First-principles data

| crystal | symmetry | case | theory | remark | result |
|---|---|---|---|---|---|
| SiC | No. 216 | nickel replacing silicon at the carbon core of the Lomer edge dislocation, Burgers vector 1/2⟨110⟩, line along ⟨110⟩, glide plane (001), core structure: 5/7 ring, one defect per 12.3 Å of line | r²SCAN | not checked against measurements; the crystal between the cell's cores is strongly sheared | ε(+1/0) − E<sub>VBM</sub>,bulk at the core 0.83 eV; ε(0/-1) − E<sub>VBM</sub>,bulk at the core 1.04 eV; ε(-1/-2) − E<sub>VBM</sub>,bulk at the core 1.37 eV; (+2/+1) transition level above the bulk valence band maximum for the defect in bulk material 0.03 eV; (+1/0) transition level above the bulk valence band maximum for the defect in bulk material 0.41 eV; (0/-1) transition level above the bulk valence band maximum for the defect in bulk material 0.86 eV |
| GaAs | No. 216 | interstitial Zn at the As core of the vacancy-type Frank partial dislocation, partial with b = 1/3⟨111⟩ bounding a (111) stacking fault, ξ ∥ ⟨110⟩, lowest-energy core of those found, 1 defect per 16.0 Å of line length | r²SCAN | not checked against measurements | ε(+2/0) − E<sub>VBM</sub>,bulk at the core 0.30 eV; ε(0/-2) − E<sub>VBM</sub>,bulk at the core 0.73 eV; (+2/0) transition level above the bulk valence band maximum for the defect in bulk material 0.55 eV |
| GaP | No. 216 | Cu_i at the P-terminated core of the 30° Shockley partial, Burgers vector 1/6⟨112⟩, line along ⟨110⟩, glide plane (111), core structure: glide set, with its core atoms paired along the line, one defect per 15.4 Å of line | HSE06 on r2SCAN geometries | not checked against measurements; includes the potential of a charged line, which depends on the cell | ε(+1/-1) − E<sub>VBM</sub>,bulk at the core 0.44 eV |
| GaN | P63mc | interstitial N at the threading edge (a-type) dislocation, Burgers vector 1/3⟨11-20⟩, line along [0001], glide plane (1-100), core structure: 5/7 ring, one defect per 10.4 Å of line | r²SCAN | not checked against measurements | ε(+1/0) − E<sub>VBM</sub>,bulk at the core 1.49 eV |